Computed values

Al2O3, Pd_i diffusion, corundum, q=+2, unpaired electrons: 2 by r²SCAN (remark: If the spin changes on the way, to 0 unpaired electrons, the barrier in r2SCAN could be as low as 2.42 eV; If the spin changes on the way, to 0 unpaired electrons, the barrier in HSE06 could be as low as 2.41 eV; this method missed its lab check) -> Em (3D) 2.98 eV
LuPt2Si2 [P4/nmm], (112) surface, ending in PtSi over Lu2Pt2Si2 by r²SCAN -> workfunction 4.4 eV
Ca2MnPt3Ge4 (001) [P-4m2, #115], top layer Pt, then 2 Ge by r²SCAN -> workfunction 4.8 eV
ordered In0.125Al0.875N [Cm, #8], substitutional nickel on the indium site (NiIn), μi fixed by the host's decomposition phases by r²SCAN with HSE06 band edges -> formation energy with the Fermi level at midgap 1.78 eV
ordered Hg0.5Zn0.5S [P-4m2, #115], substitutional lanthanum on the mercury site (LaHg) by r²SCAN with HSE06 band edges -> (+1/0) donor level above the valence band 1.53 eV, (+1/0) donor level below the conduction band 0.01 eV
In2MoO6 [P42/mnm, #136], substitutional fluorine on the oxygen site (FO), 4f position, fractional coordinates 0.28, 0.28, 0 by r²SCAN with HSE06 band edges (remark: further charges may be stable; Its formation energy is below zero at every Fermi level, so either the crystal takes up this defect in bulk, or a competing phase that would limit it isn't listed) -> (+1/0) donor level above the valence band 2.16 eV, (+1/0) donor level below the conduction band 0.15 eV
β-Ca3N2 (0001), top layer N, then 3 Ca, from the bulk band edges by HSE06 -> VBM depth below vacuum 2.6 eV
zinc-blende GaAs [F-43m, #216], magnesium–gallium complex (MgGa–GaAs) by HSE06 -> (+3/0) transition level above the valence band 0.02 eV, (+3/0) transition level below the conduction band 1.33 eV, (0/-1) acceptor level above the valence band 0.26 eV, (0/-1) acceptor level below the conduction band 1.08 eV, (-1/-2) double acceptor level above the valence band 1.29 eV, (-1/-2) double acceptor level below the conduction band 0.05 eV